Simulation summary

Q: What does r²SCAN+rVV10 give for diborane (B$_2$H$_6$) (P2$_1$/c, #14)?
A: The net moment is 0.00 μB/atom.